Simulation summary

r²SCAN+rVV10 gives As$_{3}$Se$_{4}$ in R$\bar{3}$m a net magnetization of 0.00 μ_B/atom. DFT (r2SCAN) gives Ba2ZnWO6 in Fm-3m a net magnetization of 0.00 μ_B/atom. r²SCAN+rVV10 gives Er$_{2}$CoSn$_{6}$ in Cmmm (remark: 4f moments left out) a net magnetization of 0.00 μ_B/atom. DFT (r2SCAN) predicts that Cd$_{3}$Zn$_{2}$TeSe$_{4}$ in Imm2 has a net magnetization of 0.00 μ_B/atom.